First-principles data

| compound | system | method | remark | result |
|---|---|---|---|---|
| Ti(OiPr)4 adsorbed on fluorinated bixbyite In2O3(111), with 3.4 bridging F per nm² | non-dissociative adsorption, θ = 0.56 nm⁻² | RPBE-D3//r2SCAN+rVV10 | not checked against measurements; a bond of the surface opens | adsorbate binding energy E<sub>b</sub> (more negative = stronger binding) -1.91 eV |
| SF<sub>6</sub>/monoclinic HfO<sub>2</sub>(001) adsorption system, bare surface | non-dissociative adsorption, θ = 0.95 nm⁻² | HSE06-D3//r2SCAN+rVV10 | not checked against measurements; the surface is metastable, as it has a lower form | adsorbate binding energy E<sub>b</sub> (more negative = stronger binding) -0.34 eV |
| O<sub>3</sub> adsorbed on H-terminated diamond(111) (one H per surface C) | non-dissociative adsorption, θ = 1.14 nm⁻² | HSE06-D3//r2SCAN+rVV10 | not checked against measurements; the program warned about an electronic state; the gap nearly closes, so it's sensitive to the cell and method | adsorbate binding energy E<sub>b</sub> (more negative = stronger binding) -0.22 eV |
| AlMe2(OiPr) adsorbed on bare θ-TaN(0001), ending in Ta | non-dissociative adsorption, θ = 1.12 nm⁻² | vdW-DF2 | the same calculation in r2SCAN+rVV10 missed its lab check; counts from the monomer, though the vapour can be largely dimers; the surface is metastable, as it has a lower form; at best metastable, as a reacted form is lower in r2SCAN+rVV10 | adsorbate binding energy E<sub>b</sub> (more negative = stronger binding) -2.10 eV |
| MeOH adsorbed on AlN(10-10), with one NH2 on each top Al and one H on each top N | coverage 1.08 per nm², intact | HSE06-D3//r2SCAN+rVV10 | not checked against measurements | adsorbate binding energy E<sub>b</sub> (more negative = stronger binding) -0.56 eV |
| O3 adsorbed on TiN(111), with a full layer of F in the places of the next N | coverage 1.08 per nm², intact | rev-vdW-DF2 | not checked against measurements; an idealized termination; at best metastable, as a reacted form is lower in r2SCAN+rVV10; a bond of the surface opens | adsorbate binding energy E<sub>b</sub> (more negative = stronger binding) -2.23 eV |
| CF<sub>4</sub> adsorbed on Cl-terminated Ge(100)-(2×1) with one Cl per dimer atom | non-dissociative adsorption, θ = 0.78 nm⁻² | rev-vdW-DF2//r2SCAN+rVV10 | not checked against measurements | adsorbate binding energy E<sub>b</sub> (more negative = stronger binding) -0.10 eV |
| Al(CH3CH(CH2)CH3)2(iPr-amd) adsorbed on Al/Cu-terminated η2-CuAl(001) (axes b < c < a) | iPr-amd: N,N'-diisopropylacetamidinate | optB88-vdW//rev-vdW-DF2 | the same calculation in rev-vdW-DF2 missed its lab check; some starts fell apart, so it may be short-lived | adsorption energy ΔE<sub>ads</sub> (exothermic negative) -1.66 eV; reaction energy to form it from solid aluminum and gaseous CH<sub>4</sub>, NH<sub>3</sub> and H<sub>2</sub> 8.46 eV |
| HCl on Ru/Si-terminated CsCl-type RuSi(110) precovered with 3.1 Cl atoms per square nanometre | 0.97 nm² of surface per periodic cell | rev-vdW-DF2 | this method missed its lab check on clean surfaces; an adsorbed state may be short-lived | adsorption energy ΔE<sub>ads</sub> (exothermic negative) -0.23 eV; coverage-induced change in adsorption energy from the clean surface (positive if weaker) 0.02 eV |
| adsorbed AlI<sub>3</sub> on a NiAl(110) surface terminated by aluminum and nickel and already carrying 2.4 acetylacetonate ligands per square nanometer | 1.64 nm² cell, acac: acetylacetonate | rev-vdW-DF2 | this method missed its lab check on clean surfaces; it may split as it lands | adsorption energy ΔE<sub>ads</sub> (exothermic negative) -1.56 eV |
| ZnEt2 adsorbed on β-Si3N4(0001) with 6.0 Cl and 6.0 NH per nm² | non-dissociative adsorption, θ = 0.67 nm⁻² | RPBE-D3//r2SCAN+rVV10 | not checked against measurements; at best metastable, as a reacted form is lower in r2SCAN+rVV10 | adsorbate binding energy E<sub>b</sub> (more negative = stronger binding) -0.39 eV |
| aniline adsorbed on a free monolayer of MoSe2 | non-dissociative adsorption, θ = 0.66 nm⁻² | r2SCAN+rVV10 | not checked against measurements | adsorbate binding energy E<sub>b</sub> (more negative = stronger binding) -0.63 eV |